Q: What does HSE06 + Boltzmann transport with a constant mean free path give for NbIrSi (niobium iridium silicide) in Pnma, orthorhombic (r2SCAN structure, axes b < a < c) (remark: not checked against measurements)?
A: The transverse orbital magnetoresistance Δρ/ρ (averaged over three axes, with field times mean free path at 100 T nm) is 2.0 %, the transverse orbital magnetoresistance Δρ/ρ (averaged over three axes, with field times mean free path at 1000 T nm) is 77 %, the longitudinal orbital magnetoresistance Δρ/ρ (averaged over three axes, with field times mean free path at 100 T nm) is 0.96 % and the longitudinal orbital magnetoresistance Δρ/ρ (averaged over three axes, with field times mean free path at 1000 T nm) is 22 %.

Task: estimate the rev-vdW-DF2 result for Al(N(CH3)2)2(Cp)* → Al(N(CH3)2)(Cp)* + N(CH3)2* on the Al/Co-terminated CoAl(110) surface (remark: this method missed its lab check).
Answer: energy of the transition state relative to the gas-phase reactant -2.76 eV

Q: What does transition-state theory on rev-vdW-DF2//r2SCAN+rVV10 give for RuO4 adsorbed on a full inhibitor layer of pyridine (bound by pyridine → pyridine*; 2.5 per nm²) on clean Ru(0001) (1.57 nm² cell, gas at 10 Pa) (remark: not checked against measurements; with estimated vibrations)?
A: The log10 of the equilibrium fractional coverage by the intact molecule, ignoring reactions (250 °C) is 0.0.

Q: What does r2SCAN+rVV10 give for polar orthorhombic (Pca21) Hf0.5Zr0.5O2 with Ti on 6.25% of the cation sites ((111) film at -3% biaxial strain, one quasi-random Hf15Zr15Ti2O64 cell) (remark: not checked against measurements)?
A: The lattice constant a is 5.169 Å, the lattice constant b is 4.968 Å and the lattice constant c is 4.999 Å.

Q: What does ωB97M-V//ωB97X-D3(BJ) give for the gas-phase dissociation MoCl3(NCMe)⁺ → MoCl2(NCMe) + Cl⁺ (NCMe: acetonitrile) (remark: not checked against measurements)?
A: The dissociation energy at 0 K is 9.07 eV.

Task: estimate the HSE06-D3(BJ)//r2SCAN+rVV10 result for the etch reaction BaF2(s) + 2 PEt3(g) → BaF2(PEt3)2(g) of bulk crystalline BaF2 in Fm-3m (remark: only r2SCAN+rVV10 has a lab check's verdict).
Answer: overall reaction energy per atom removed 2.64 eV

Q: What does r2SCAN on HSE06 geometries give for interstitial Ta in β-Si3N4 in P63/m (charge +3, spin 1, about S6 symmetry, nucleus: Si with 4 N at 1.73 to 1.75 Å, 5.77 Å from the atom with the most spin, mean of 6 alike) (remark: the isotropic part lacks core polarization)?
A: The isotropic ²⁹Si hyperfine coupling a is -0.45 MHz and the axial ²⁹Si hyperfine coupling b (A∥ = a + 2b) is -0.10 MHz.

Task: estimate the HSE06 ΔSCF on r2SCAN+rVV10 geometries result for a surface Ga atom (bonded to 5 O; 4.4 Å below the adsorbate-free surface's top heavy atom) beside reacted GaCl3 (split into Cl2Ga (on O) and Cl (on Zn)) on amorphous InGaZnO4 surface at a coverage of 6.9 OH per nm² (coverage 0.86 per nm²) (remark: its lab check passed, but had no case like this; one small patch, and a learned potential made the glass; the surface is metastable, as it has a lower form; its calibration, in a metal, may not carry over; other products may be lower).
Answer: core-level Ga 2p3/2 binding energy (from the vacuum level of the adsorbate-free surface, calibrated to one measured line) 1122.06 eV